## α-cristobalite SiO2(101) with 4.9 single silanols per nm², band of the O-H stretch of weakly hydrogen-bonded OH bonded to Si (one mode per cell) at the reacting site before the step O-Ru(EtCp)* + N2H4 → O-Ru(NHNH2)* + EtCpH (earlier: Ru(EtCp)(dmpd) binds at O-H and loses dmpd as Hdmpd; dmpd = 2,4-dimethylpentadienyl), 1.6 nm² cell
r2SCAN+rVV10 results
mean internuclear distance r of the bonds taking part in the stretch: 0.969 Å
Cartesian interatomic force constant along the bond: 46.7 eV/Å²
d_HB(H···O): 2.31 Å